Formula  Symmetry  System  Functional  Remark  Result
AuAg6Zn2 (001)  #12  film 9.5 angstroms in thickness  DFT (r2SCAN)  -  mean distance to the closest neighbouring atom 2.686 Å; height difference between the highest and lowest nuclei in the film 7.785 Å; separation of the closest pair of atoms 2.623 Å
MgY4Zn2Al (10-10)  #166  film 7.3 angstroms in thickness  hybrid DFT (HSE06)  -  electronic density of states near the Fermi level (within about 0.2 eV) 0.786 states/eV per atom
SrRuIrGa2  I-4m2  -  DFT (PBEsol)  doubtful: the average over energy may be far from the value at the Fermi level itself, and can even change the other way  electronic density of states near the Fermi level (within about 0.4 eV) 0.727 states/eV per atom
Ca2SnTe3 (11-20)  #164  film 11.1 angstroms in thickness  TASK  -  ionization potential 4.0 eV